First-principles data

Pt6CdAl in P4/mmm, on the lattice of Pt6InAl / PET-OMat-S (machine-learned potential) / incompressibility: 188 GPa
aluminum arsenide (AlAs) in Pa-3 / PET-OMat-S (machine-learned potential) / incompressibility: 64 GPa [experiment: AlAs (zincblende, F-43m): bulk modulus 77 GPa]
yttrium aluminum oxide (YAl3O6) in R-3 / MACE-MPA-0 (machine-learned potential) / incompressibility: 174 GPa
barium magnesium tin silicide (Ba2Mg6SnSi2) in Cm / SevenNet-l3i5 (machine-learned potential) / incompressibility: 36 GPa
ZrIrPb intermetallic in P-62m / GGA-PBEsol / incompressibility: 162 GPa
Na3VTe4 in I-43m / PET-OMAD-S (machine-learned potential) / incompressibility: 18 GPa
Ag4Ni5 in I4/mmm / EAM (force field) / incompressibility: 104 GPa
O1-NiO2 in P-3m1 / rev-vdW-DF2 / incompressibility: 74 GPa